CH₃Br(ads) on Si-terminated MoSi₂(112), tetragonal phase by RPBE//rev-vdW-DF2 (remark: the same calculation in rev-vdW-DF2 missed its lab check) → adsorption energy (negative if bound) 0.03 eV, formation energy (against CH4(g), HBr(g) and H2(g)) 0.87 eV
(101) surface of α-cristobalite SiO₂ with a single-silanol density of 4.9 nm⁻², etch step (*O)3ZrF + HCl(g) → (*O)2ZrClF···*OH (HCl adding across the Zr-O back bond; Zr in place of the reacting Si atom), supercell cross-section 1.63 nm² by HSE06-D3(BJ)//r²SCAN+rVV10 with a CCSD(T) cluster correction (remark: not checked against measurements) → reaction energy (from the separated reactants to the product) -0.65 eV
hydrogen interstitial (H_i) in a-In-Ga-Zn-O with In:Ga:Zn = 3:1:2, 168-atom cell, configuration 6 by HSE06 (relaxed in HSE06) (remark: a learned potential made the glass; the activation energy is too high, to judge by measurements; the highest saddle's energy is only estimated; corrected for the glass's own relaxation) → long-range migration barrier from the deepest site (charge +1) 1.15 eV
otherwise chlorine-terminated Si(001)-2×1 surface, reaction AlCl3(g) → AlCl2* + Cl* (dissociative adsorption) at the two atoms of one dimer (bare Si and bare Si), slab area 2.36 nm² per cell by r²SCAN+rVV10 (remark: this method missed its lab check on barriers) → activation barrier (from the adsorbed state) 0.13 eV, transition-state energy (relative to the separated reactants) -1.85 eV, reverse barrier 0.12 eV
gas-phase O atom loss from SbO⁺ to form Sb⁺ by ωB97M-V//ωB97X-D3(BJ) (remark: not checked against measurements; an atom's spin-orbit lowering may be too small) → dissociation energy at 0 K 4.55 eV
gaseous acetonitrile (MeCN), C atom (bonded to N and C), free gas-phase molecule by r²SCAN ΔSCF on r²SCAN+rVV10 geometries → core-level C 1s binding energy (from the vacuum level, calibrated to one measured line) 292.75 eV, core-level C 1s binding-energy shift (relative to C bonded to 4 H in gaseous CH4) 1.91 eV, initial-state part of the C 1s shift (relative to C bonded to 4 H in gaseous CH4) 1.73 eV, final-state (screening) part of the C 1s shift (relative to C bonded to 4 H in gaseous CH4) 0.18 eV
low-density a-InGaZnO₄ (5.24 g/cm³) with interstitial O, at a site where it rests at charge 0 as a peroxide ion, with O bonded to Ga at 1.91 Å, Ga at 1.95 Å, and O bonded to In at 2.17 Å by HSE06 (relaxed in HSE06) (remark: a learned potential made the glass; not checked against measurements, and a related check on crystals missed; one site in one model; a lower form of another sort isn't counted) → effective correlation energy U -0.67 eV
lone Ru adatom on the W-alloyed Mo(110) surface, with W in 25% of top-layer sites by transition-state theory on r²SCAN+rVV10 (remark: not checked against measurements; the added element's arrangement is assumed) → rate per path of hopping in the easiest direction (25 °C) 0.0016 s⁻¹, rate per path of hopping in the easiest direction (100 °C) 1.7 s⁻¹, rate per path of hopping in the easiest direction (250 °C) 5000 s⁻¹, rate per path of hopping in the easiest direction (400 °C) 410000 s⁻¹
P42/nmc tetragonal Hf₀.₅Zr₀.₅O₂ containing 6.25% cerium on the metal sites, on a (111) polar-phase template at -1% epitaxial strain, in its own energetically favored orientation, one Hf₁₅Zr₁₅Ce₂O₆₄ quasirandom configuration by LDA (remark: the same calculation in r2SCAN+rVV10 missed its lab check) → energy relative to the polar Pca21 film 20.2 meV per formula unit
aqueous cleavage of the In-O bond of In(OH)2(H2O)-OSn(OH)3 (a cluster model of an oxide of In, Ga, Zn or Sn, such as IGZO or ITO) by H3PO4, microsolvated by 3 extra waters, 1 mol/L etchant, metal binds the entering ligand first by PBE0-D3(BJ)/SMD//B3LYP-D4 (remark: this method missed its lab check; the metal has fewer neighbors than in many solids, so may react far more easily than its film; the metal may hold too few waters; ωB97M-V's barriers on metals are below measured ones; forms with a further bridge, which can be much lower, were left out) → Gibbs energy barrier at 25 °C (largest rise from the reactants or any minimum reached first) 36.3 kJ/mol, log10 of the Eyring rate per bond in s⁻¹ (25 °C, 1 mol/L of etchant) 6.4
reaction Ru(EtCp)(dmpd)* + O* → Ru(dmpd)* + cyclo[C(CH2CH3)(O)CHCHCHCH]* on Ru(0001) precovered with 7.5 O per nm², 1.59 nm² cell, dmpd: 2,4-dimethylpentadienyl by harmonic transition-state theory on optB88-vdW//rev-vdW-DF2 (remark: the same calculation in rev-vdW-DF2 missed its lab check on clean surfaces' barriers; the path may rise further; only an estimate, as no saddle converged; may be too fast, as any rise to the separated fragments isn't counted) → log10 of the forward rate constant in s⁻¹ (200 °C, per site at unit coverages) -11.9, log10 of the forward rate constant in s⁻¹ (300 °C, per site at unit coverages) -7.4, log10 of the forward rate constant in s⁻¹ (400 °C, per site at unit coverages) -4.3
gaseous 4-NCC6H4NH2⁺, doublet, cation of: 4-aminobenzonitrile by ωB97X-D3(BJ) → Hirshfeld spin population on the NH2 group 0.28, lowest Hirshfeld spin population on one C atom that bears no H -0.02, highest Hirshfeld spin population on one C atom that bears no H 0.26, lowest Hirshfeld spin population on one CH group -0.05, highest Hirshfeld spin population on one CH group 0.16, Hirshfeld spin population on the N atom that bears no H 0.16
lone Cu adatom on the Au-alloyed Ta(110) surface, with Au in 25% of top-layer sites by r²SCAN+rVV10 (remark: the added element's arrangement is assumed) → distance to the nearest Ta atom (at the easiest hop's saddle) 2.48 Å, height above the clean surface's outermost atom (at the easiest hop's saddle) 1.88 Å, Bader charge (at the easiest hop's saddle) -0.19 e, magnitude of its Hirshfeld spin moment (at the easiest hop's saddle) 0.00 μB
SiO2 on Si(001), O atom (bonded to 1 H at 0.96 Å and 1 Si at 1.61 Å with an angle of 115°; 3.8 Å into the amorphous SiO2 from the interface) in a stack by r²SCAN ΔSCF on HSE06 geometries (remark: atoms' shifts narrowly missed their lab check; one small model of the interface) → core-level O 1s binding-energy shift (relative to the mean line inside the amorphous SiO2) -0.13 eV
free-standing (111) slab of polar orthorhombic (Pca21) ZrO₂ with 8 cation layers, polar axis along c, 4 H₂O adsorbed on each surface per 46 Å² cell by r²SCAN+rVV10 (remark: not checked against measurements) → mean bond length of OH bound to 2 cations (at the polarization's positive face) 2.22 Å, mean Bader charge of OH bound to 2 cations (at the polarization's positive face) -0.71 e, mean bond length of OH bound to 3 cations (at the polarization's positive face) 2.31 Å, mean Bader charge of OH bound to 3 cations (at the polarization's positive face) -0.72 e, mean bond length of H2O bound to 1 cation (at the polarization's positive face) 2.40 Å, mean Bader charge of H2O bound to 1 cation (at the polarization's positive face) -0.02 e
Al₇N₈Sc (Cm), chlorine interstitial defect (Clᵢ), alloy with ordered site occupancies by G0W0 from r²SCAN + r²SCAN relaxation energies (remark: a lower state may be missing; not converged with the cell's size; the host's gap may be too narrow; not checked against measurements) → transition level above valence band (0/-1) 3.17 eV
a-MoO₃ with 4.1 OH/nm² (Mo native oxide model), MoO2Cl2 adsorbed on a full inhibitor layer of butylphosphonic acid (bound by BuPO3H2 + OH* → PC4H10O3* + H2O; 3.4 per nm²), less one molecule per cell,, simulation cell cross-section 1.46 nm² by rev-vdW-DF2//r²SCAN+rVV10 (remark: not checked against measurements; one patch of a glass that a learned potential made; the reference layer relaxed to a lower form) → molecular adsorption energy (negative if bound) -0.56 eV
4H-CSi (P6₃mc), arsenic-vacancy pair (As_Si–Va_Si), 4H polytype, charge -2, spin 1/2, on the quasi-cubic site of Si and the quasi-cubic site of Si, about C1 symmetry, nucleus: Si with 4 C at 1.84 to 1.90 Å, 1.84 Å from the atom with the most spin by HSE06 → net spin on the atom (in its Voronoi cell) 0.014 electrons, net s spin on the atom (in its PAW sphere) -0.003 electrons, net p spin on the atom (in its PAW sphere) -0.008 electrons, net d spin on the atom (in its PAW sphere) 0.013 electrons
amorphous oxide with a metal composition of In:Ga:Zn = 2:1:2, O atom (bonded to 1 In, 1 Ga and 1 Zn; 3.10 Å from the defect) at an O vacancy (charge 0; the missing O was bonded to 1 In, 1 Ga and 2 Zn; nearest metals Zn at 1.5 Å, Ga at 1.7 Å, In at 1.9 Å, Zn at 2.6 Å and Zn at 3.6 Å) by HSE06 on r²SCAN geometries (remark: such values missed their lab check; a learned potential made the glass) → quadrupole coupling C_Q of ¹⁷O 4.01 MHz
single Cr atom on free-standing ML 1H-MoS₂ with one empty S column by rev-vdW-DF2 on r²SCAN+rVV10 geometries (remark: the same calculation in r2SCAN+rVV10 missed its lab check) → binding energy (at its deepest site, against the free atom, positive if bound) 2.66 eV, energy relative to an adatom on the pristine sheet (at its deepest site) -1.28 eV
sinoite (N₂OSi₂), fluorine-vacancy pair (F_O–Va_O), charge +1, C1 but nearly Cs symmetry, atom: the defect's F, with 2 Si as neighbours by r²SCAN → single-atom (Einstein) wavenumber (stiffest axis, with all other atoms held) 459 cm-1, single-atom (Einstein) wavenumber (middle axis, with all other atoms held) 268 cm-1, single-atom (Einstein) wavenumber (softest axis, with all other atoms held) 234 cm-1
bulk SnO₂ (P42/mnm) in which Nb substitutes for 6.25 mol% of the Sn (dopant density 1.7×10²¹ cm⁻³), neutral dopants arranged periodically, cell fixed to the undoped r2SCAN cell by r²SCAN (remark: the same calculation in HSE06 missed its lab check; dopant states pin the Fermi level, so the carrier count is an estimate) → change from spin-orbit coupling in the optical effective mass (undoped host with as many electrons in rigid bands) 0.0 %
ZnMe2 adsorbed on bare CoSi2(111), ending in a Si-Co-Si trilayer, coverage 0.91 per nm², reacted: split into ZnCH3 (on Co) and CH3 (on Si), 1 Zn-C bond opened by rev-vdW-DF2 (remark: not checked against measurements; other products may be lower) → reactive adsorption energy from the gas (negative if exothermic) -2.07 eV
the gas-phase dissociative electron attachment e⁻ + RhCp(CO)(NMe3) → RhCp(CO)⁻ + NMe3 by PBE0-D3(BJ)//ωB97X-D3(BJ) (remark: not checked against measurements) → thermochemical threshold energy at 0 K -0.10 eV
neutral Mg atom interacting with a neutral Lu atom in vacuum, lowest electronic state found, head-on collision, vs. center-of-mass energy by scalar-relativistic CCSD(T) (remark: not checked against measurements) → distance of closest approach (at 1000 eV) 0.533 Å, distance of closest approach (at 3000 eV) 0.3674 Å
amorphous Al₂O₃ surface with an OH density of 7.2 nm⁻², bis(ethylbenzene)molybdenum adsorbed on a full inhibitor layer of aniline (bound by aniline + OH* → C6H6N* + H2O; 4.5 per nm²), cell footprint 1.11 nm², gas pressure set to 10 Pa by transition-state theory on r²SCAN+rVV10 (remark: not checked against measurements; crowded by its periodic images; one patch of a glass that a learned potential made; the slab has a lower form; with estimated vibrations) → log10 of the equilibrium fractional coverage by the intact molecule, ignoring reactions (250 °C) -8.1
monoclinic As₂Se₃, tin at the arsenic position (Sn_As), 4e Wyckoff site, 3 Se neighbours, mean distance 2.42 Å by G0W0 from r²SCAN + r²SCAN+rVV10 relaxation energies (remark: a charge may not be stable; not converged with the cell's size; not checked against measurements) → transition level above valence band (+1/0) 0.68 eV, transition level above valence band (0/-1) 0.82 eV
As substituting for Si at the coincidence interface of B20 CoSi(001) with Ta-terminated WC-type TaN(0001), solute coverage 1 atom per 1.54 nm², 8:21 coincidence cell, 0° rotation, TaN strained -0.5% and -1.5% by r²SCAN (remark: not checked against measurements; an idealized interface, with no sites tried inside the TaN; the host has moments that may be an artifact; the interface was relaxed in a higher electronic state) → segregation energy from a substitutional site in bulk CoSi (negative if bound) (most stable site) -0.63 eV
zinc blende ZnO with uncompensated vacancies on 2.08% of the O sites, stress-free, Zn48O47 cell by r²SCAN+rVV10 (remark: not checked against measurements) → lattice constant a 4.524 Å
aqueous [TeO(H₃SiO₄)(OH)₄]⁻ ion, octahedral, singlet, ligand bound by 1 O, protonated at O ×3; ligand, in any protonation state: silicate by B3LYP-D4/C-PCM with no outer waters → O-H bond length of the most positive H 0.969 Å, zero-point energy 271.1 kJ/mol, coordination number of Te 6
In-Zn-O in the amorphous phase (In:Zn at. ratio 1:1), In atom (bonded to 4 O; to 6 O without the defect; 2.73 Å from the defect) at interstitial H (charge +1; as a hydroxyl; nearest metals In at 2.6 Å, In at 2.6 Å, In at 2.7 Å, In at 2.8 Å and In at 2.8 Å) by HSE06 on r²SCAN geometries (remark: such values missed their lab check, which had only other elements; a learned potential made the glass; includes a lasting rearrangement of the glass) → quadrupole coupling C_Q of ¹¹⁵In 194 MHz
bulk Ge (Fd-3m) containing N_Ge defects at a site fraction of 0.781% (3.4×10²⁰ cm⁻³), non-SOC calculation, ordered array of neutral impurities, host at its undoped r2SCAN lattice constants, conduction band edge defined at L by LAK on r²SCAN geometries (remark: not checked against measurements) → calculated change in the band gap on doping (between the host-like band edges) 0.024 eV